DFT results

Within PBEsol on rescaled r²SCAN geometries, the N_i-S_Al defect pair (S off-center) in cubic aluminum (#225) (108-site supercell, N–S distance 3.15 Å, no shared host neighbors, N coordinated by 4 Al and S by 3 Al) (remark: not checked against measurements; takes r2SCAN's k-mesh correction, which is too large for this functional; may include binding to the vacancy beside S) is found to have a binding energy Eb (positive values indicate an attractive interaction) of 0.371 eV.
Interstitial N paired with Si substituting for Cu in cubic copper (#225) (108-site supercell, pair distance 1.73 Å, no shared host neighbors, N coordinated to 5 Cu) was studied in r²SCAN (remark: not checked against measurements), where its binding energy Eb (positive values indicate an attractive interaction) equals 0.421 eV.
lone Ta adatom on a suspended h-BN sheet, one layer thick, with a tetravacancy of one N and its three neighbours, its 6 edge atoms each saturated with one H was studied in rev-vdW-DF2 on r²SCAN+rVV10 geometries (remark: the same calculation in r2SCAN+rVV10 missed its lab check; a lower state that displaces an atom of the sheet isn't counted), where its adsorption energy at the most stable site, relative to the isolated atom (positive = bound) equals 1.04 eV and its energy of the most strongly bound site measured from the adatom state on the pristine sheet equals -0.38 eV.
In single atom on divacancy-defective freestanding h-BN monolayer was studied in rev-vdW-DF2 on r²SCAN+rVV10 geometries (remark: the same calculation in r2SCAN+rVV10 missed its lab check), where its adsorption energy at the most stable site, relative to the isolated atom (positive = bound) equals 4.64 eV, its transition-state energy relative to the isolated atom, for passage through the sheet equals -4.13 eV, its energy of the most strongly bound site measured from the adatom state on the pristine sheet equals -4.35 eV and its energy relative to an adatom on the pristine sheet at the transition state for passing through equals -3.84 eV.
lithium adatom on freestanding polycrystalline-type graphene with a 21.8° tilt grain boundary of pentagon-heptagon (5-7) dislocations was studied in r²SCAN+rVV10 (remark: this method missed its lab check), where its adsorption energy at the most stable site, relative to the isolated atom (positive = bound) equals 1.84 eV, its transition-state energy relative to the isolated atom, for passage through the sheet equals 1.56 eV, its formation energy at the most stable site, referenced to bulk Li equals -0.22 eV, its E_f of the penetration transition state (μ_Li = bulk Li) equals 3.18 eV, its energy of the most strongly bound site measured from the adatom state on the pristine sheet equals -0.46 eV and its energy relative to an adatom on the pristine sheet at the transition state for passing through equals 2.95 eV.
single Bi atom on freestanding 1T-HfSe2 monolayer with two Se vacancies at nearest sites on opposite faces was studied in rev-vdW-DF2 on r²SCAN+rVV10 geometries (remark: the same calculation in r2SCAN+rVV10 missed its lab check; may not be converged; the empty opening is metastable), where its adsorption energy at the most stable site, relative to the isolated atom (positive = bound) equals 3.73 eV, its transition-state energy relative to the isolated atom, for passage through the sheet equals -2.33 eV, its energy of the most strongly bound site measured from the adatom state on the pristine sheet equals -3.18 eV and its energy relative to an adatom on the pristine sheet at the transition state for passing through equals -1.78 eV.
Within r²SCAN+rVV10, one Hf atom on a perfect, vacancy-free 1H-MoTe2 ML sheet (freestanding) (remark: this method missed its lab check) is found to have an adsorption energy at the most stable site, relative to the isolated atom (positive = bound) of 5.88 eV and a formation energy at the most stable site, referenced to bulk Hf of 0.80 eV.
Within RPBE on r²SCAN+rVV10 geometries, Ti adatom on free-standing graphene with a divacancy having 4 edge C atoms substituted by O (remark: the same calculation in r2SCAN+rVV10 missed its lab check; a lower state that displaces an atom of the sheet isn't counted) is found to have an adsorption energy at the most stable site, relative to the isolated atom (positive = bound) of 3.80 eV and an energy of the most strongly bound site measured from the adatom state on the pristine sheet of -2.67 eV.
one Cu atom on free-standing monolayer 1T-HfS2 with one S vacancy in the upper face was studied in RPBE on r²SCAN+rVV10 geometries (remark: the same calculation in r2SCAN+rVV10 missed its lab check), where its adsorption energy at the most stable site, relative to the isolated atom (positive = bound) equals 2.73 eV, its transition-state energy relative to the isolated atom, for passage through the sheet equals -0.85 eV, its energy of the most strongly bound site measured from the adatom state on the pristine sheet equals -0.77 eV and its energy relative to an adatom on the pristine sheet at the transition state for passing through equals 1.12 eV.
Within HSE06+rVV10 on r²SCAN+rVV10 geometries, one Ru atom on a perfect, vacancy-free 1H-MoTe2 ML sheet (freestanding) (remark: the same calculation in r2SCAN+rVV10 missed its lab check) is found to have an adsorption energy at the most stable site, relative to the isolated atom (positive = bound) of 4.54 eV and a transition-state energy relative to the isolated atom, for passage through the sheet of -1.63 eV.
one Sn atom on free-standing graphene with a single C vacancy was studied in rev-vdW-DF2 on r²SCAN+rVV10 geometries (remark: the same calculation in r2SCAN+rVV10 missed its lab check), where its adsorption energy at the most stable site, relative to the isolated atom (positive = bound) equals 4.66 eV, its transition-state energy relative to the isolated atom, for passage through the sheet equals -0.08 eV, its energy of the most strongly bound site measured from the adatom state on the pristine sheet equals -4.19 eV and its energy relative to an adatom on the pristine sheet at the transition state for passing through equals 0.39 eV.
Within rev-vdW-DF2 on r²SCAN+rVV10 geometries, single Ta atom on freestanding 1T-HfS2 monolayer with two S vacancies at nearest sites on opposite faces (remark: the same calculation in r2SCAN+rVV10 missed its lab check) is found to have an adsorption energy at the most stable site, relative to the isolated atom (positive = bound) of 6.02 eV, a transition-state energy relative to the isolated atom, for passage through the sheet of -4.47 eV, an energy of the most strongly bound site measured from the adatom state on the pristine sheet of -0.51 eV and an energy relative to an adatom on the pristine sheet at the transition state for passing through of 1.04 eV.
Within rev-vdW-DF2 on r²SCAN+rVV10 geometries, one Ru atom on a perfect, vacancy-free 1H-WSe2 ML sheet (freestanding) (remark: the same calculation in r2SCAN+rVV10 missed its lab check) is found to have an adsorption energy at the most stable site, relative to the isolated atom (positive = bound) of 2.51 eV and a transition-state energy relative to the isolated atom, for passage through the sheet of -1.26 eV.
one Cu atom on free-standing monolayer 1H-WS2 with a vacancy of one W and three of its S neighbours (cut from the upper face) was studied in rev-vdW-DF2 on r²SCAN+rVV10 geometries (remark: the same calculation in r2SCAN+rVV10 missed its lab check), where its adsorption energy at the most stable site, relative to the isolated atom (positive = bound) equals 3.55 eV, its transition-state energy relative to the isolated atom, for passage through the sheet equals -3.52 eV, its energy of the most strongly bound site measured from the adatom state on the pristine sheet equals -2.44 eV and its energy relative to an adatom on the pristine sheet at the transition state for passing through equals -2.41 eV.
Within rev-vdW-DF2 on r²SCAN+rVV10 geometries, one K atom on free-standing monolayer 1H-WSe2 with O in place of one Se of the upper face (remark: the same calculation in r2SCAN+rVV10 missed its lab check) is found to have an adsorption energy at the most stable site, relative to the isolated atom (positive = bound) of 1.46 eV, a transition-state energy relative to the isolated atom, for passage through the sheet of 6.44 eV, an energy of the most strongly bound site measured from the adatom state on the pristine sheet of -0.56 eV and an energy relative to an adatom on the pristine sheet at the transition state for passing through of 7.34 eV.
Within r²SCAN+rVV10, one tungsten atom on an unsupported, defect-free monolayer of 1T-HfS2 (remark: this method missed its lab check; may not be converged) is found to have an adsorption energy at the most stable site, relative to the isolated atom (positive = bound) of 4.32 eV, a transition-state energy relative to the isolated atom, for passage through the sheet of -1.76 eV, a formation energy at the most stable site, referenced to bulk W of 4.04 eV and an E_f of the penetration transition state (μ_W = bulk W) of 6.60 eV.
one Rh atom on free-standing monolayer h-BN with a four-atom hole (one N and its three neighbours) whose 6 rim atoms each carry one H was studied in RPBE on r²SCAN+rVV10 geometries (remark: the same calculation in r2SCAN+rVV10 missed its lab check), where its adsorption energy at the most stable site, relative to the isolated atom (positive = bound) equals 0.69 eV, its transition-state energy relative to the isolated atom, for passage through the sheet equals -0.17 eV, its energy of the most strongly bound site measured from the adatom state on the pristine sheet equals -0.09 eV and its energy relative to an adatom on the pristine sheet at the transition state for passing through equals 0.42 eV.
Within HSE06+rVV10 on r²SCAN+rVV10 geometries, single Pd atom on free-standing monolayer 1H-MoTe2 with a single Mo vacancy (remark: the same calculation in r2SCAN+rVV10 missed its lab check) is found to have an adsorption energy at the most stable site, relative to the isolated atom (positive = bound) of 6.06 eV, a transition-state energy relative to the isolated atom, for passage through the sheet of -3.02 eV, an energy of the most strongly bound site measured from the adatom state on the pristine sheet of -3.55 eV and an energy relative to an adatom on the pristine sheet at the transition state for passing through of -0.51 eV.
one In atom on free-standing graphene with a divacancy whose 4 rim atoms are each terminated by one H was studied in HSE06+rVV10 on r²SCAN+rVV10 geometries (remark: the same calculation in r2SCAN+rVV10 missed its lab check), where its adsorption energy at the most stable site, relative to the isolated atom (positive = bound) equals 1.11 eV, its transition-state energy relative to the isolated atom, for passage through the sheet equals 2.32 eV, its energy of the most strongly bound site measured from the adatom state on the pristine sheet equals -0.17 eV and its energy relative to an adatom on the pristine sheet at the transition state for passing through equals 3.26 eV.
Within rev-vdW-DF2 on r²SCAN+rVV10 geometries, one Cd atom on free-standing monolayer 1H-WS2 with two S vacancies, one in each face and as close as they can be (remark: the same calculation in r2SCAN+rVV10 missed its lab check) is found to have an adsorption energy at the most stable site, relative to the isolated atom (positive = bound) of 0.22 eV, a transition-state energy relative to the isolated atom, for passage through the sheet of 5.15 eV, an energy of the most strongly bound site measured from the adatom state on the pristine sheet of -0.06 eV and an energy relative to an adatom on the pristine sheet at the transition state for passing through of 5.31 eV.
single Ag atom on freestanding GaS monolayer with one S vacancy in the top S layer was studied in RPBE on r²SCAN+rVV10 geometries (remark: the same calculation in r2SCAN+rVV10 missed its lab check), where its adsorption energy at the most stable site, relative to the isolated atom (positive = bound) equals 0.84 eV, its transition-state energy relative to the isolated atom, for passage through the sheet equals 1.28 eV, its energy of the most strongly bound site measured from the adatom state on the pristine sheet equals -0.91 eV and its energy relative to an adatom on the pristine sheet at the transition state for passing through equals 1.21 eV.
Within r²SCAN+rVV10, single Mg adatom on a free-standing h-BN monolayer containing a single N vacancy (remark: this method missed its lab check) is found to have an adsorption energy at the most stable site, relative to the isolated atom (positive = bound) of 0.66 eV, a transition-state energy relative to the isolated atom, for passage through the sheet of 2.43 eV, a formation energy at the most stable site, referenced to bulk Mg of 1.16 eV, an E_f of the penetration transition state (μ_Mg = bulk Mg) of 4.24 eV, an energy of the most strongly bound site measured from the adatom state on the pristine sheet of -0.52 eV and an energy relative to an adatom on the pristine sheet at the transition state for passing through of 2.57 eV.
one Y atom on free-standing pristine monolayer 1T-PtSe2 was studied in rev-vdW-DF2 on r²SCAN+rVV10 geometries (remark: the same calculation in r2SCAN+rVV10 missed its lab check), where its adsorption energy at the most stable site, relative to the isolated atom (positive = bound) equals 5.83 eV.
K/1H-WS2 free-standing monolayer with two adjacent top-face S monovacancies (one K atom) was studied in rev-vdW-DF2 on r²SCAN+rVV10 geometries (remark: the same calculation in r2SCAN+rVV10 missed its lab check), where its adsorption energy at the most stable site, relative to the isolated atom (positive = bound) equals 2.55 eV, its transition-state energy relative to the isolated atom, for passage through the sheet equals 7.27 eV, its energy of the most strongly bound site measured from the adatom state on the pristine sheet equals -1.37 eV and its energy relative to an adatom on the pristine sheet at the transition state for passing through equals 8.45 eV.
single Ti atom on unsupported 1H-phase WS2 monolayer with one substitutional O at an upper-face S site was studied in rev-vdW-DF2 on r²SCAN+rVV10 geometries (remark: the same calculation in r2SCAN+rVV10 missed its lab check), where its adsorption energy at the most stable site, relative to the isolated atom (positive = bound) equals 3.12 eV, its transition-state energy relative to the isolated atom, for passage through the sheet equals 0.17 eV, its energy of the most strongly bound site measured from the adatom state on the pristine sheet equals -0.95 eV and its energy relative to an adatom on the pristine sheet at the transition state for passing through equals 2.34 eV.
one Pt atom on defect-free freestanding single-layer GaSe was studied in rev-vdW-DF2 on r²SCAN+rVV10 geometries (remark: the same calculation in r2SCAN+rVV10 missed its lab check), where its adsorption energy at the most stable site, relative to the isolated atom (positive = bound) equals 5.27 eV and its transition-state energy relative to the isolated atom, for passage through the sheet equals -3.36 eV.
one Mn atom on free-standing monolayer h-BN with a four-atom hole (one B and its three neighbours) was studied in rev-vdW-DF2 on r²SCAN+rVV10 geometries (remark: the same calculation in r2SCAN+rVV10 missed its lab check), where its adsorption energy at the most stable site, relative to the isolated atom (positive = bound) equals 1.66 eV and its energy of the most strongly bound site measured from the adatom state on the pristine sheet equals -1.50 eV.
The Al-H pair (Al on Ir's site and interstitial H) in Ir (Fm-3m) (108-site supercell) was studied in r²SCAN (remark: not checked against measurements), where its binding energy (most stable structure identified, positive for attraction and negative for repulsion) equals 0.064 eV.
one Mg atom on free-standing monolayer 1T-HfS2 with one S vacancy in the upper face was studied in r²SCAN+rVV10 (remark: this method missed its lab check), where its adsorption energy at the most stable site, relative to the isolated atom (positive = bound) equals 1.77 eV, its formation energy at the most stable site, referenced to bulk Mg equals 0.04 eV and its energy of the most strongly bound site measured from the adatom state on the pristine sheet equals -0.30 eV.
one nickel atom on an unsupported, defect-free monolayer of 1T-HfSe2 was studied in RPBE on r²SCAN+rVV10 geometries (remark: the same calculation in r2SCAN+rVV10 missed its lab check), where its adsorption energy at the most stable site, relative to the isolated atom (positive = bound) equals 3.49 eV.
Within r²SCAN+rVV10, one Au atom on free-standing graphene with a six-atom hole (one ring) whose 6 rim atoms are replaced by O (remark: this method missed its lab check) is found to have an adsorption energy at the most stable site, relative to the isolated atom (positive = bound) of 0.66 eV, a formation energy at the most stable site, referenced to bulk Au of 3.15 eV and an energy of the most strongly bound site measured from the adatom state on the pristine sheet of -0.16 eV.
Within HSE06+rVV10 on r²SCAN+rVV10 geometries, single Mo atom on freestanding 1T-PtS2 monolayer with two S vacancies at nearest sites on opposite faces (remark: the same calculation in r2SCAN+rVV10 missed its lab check; includes a lasting relaxation of the sheet; the empty opening is metastable; a lower state that displaces an atom of the sheet isn't counted) is found to have an adsorption energy at the most stable site, relative to the isolated atom (positive = bound) of 4.54 eV and an energy of the most strongly bound site measured from the adatom state on the pristine sheet of -3.06 eV.